Simulation summary

Calculations on the B(OH)$_2$ + F⁺ + 2e⁻ channel in the electron ionization of gas-phase BF(OH)$_2$ with CCSD(T)//ωB97X-D3(BJ) (remark: not checked against measurements) yield a thermochemical threshold energy at 0 K of 24.56 eV.